{"formula": "Ruddlesden-Popper Sr2TiO4", "case": "[100], [001] shear strain component = +1.5%", "xc": "r2SCAN+rVV10", "strain energy [meV per atom]": 0.690, "τ_shear [GPa]": 1.095}
{"formula": "monoclinic Mg2V2O7", "sg": "C2/m", "case": "-1.5% (100) biaxial strain", "xc": "DFT (PBEsol)", "strain energy [meV per atom]": 2.700, "direction-averaged in-plane stress σip (positive for tension) [GPa]": -2.401}
{"formula": "rhombohedral Ti3Mo2Si2C7", "sg": "R3m", "case": "-0.75% (0001) biaxial strain", "xc": "HSE12", "strain energy [meV per atom]": 1.701, "direction-averaged in-plane stress σip (positive for tension) [GPa]": -3.087}
{"formula": "BeZnSTe", "sg": "R3m", "case": "+0.8% uniaxial strain along [0001]", "xc": "DFT (PBEsol)", "strain energy [meV per atom]": 0.426, "uniaxial normal stress (compression negative) [GPa]": 0.970}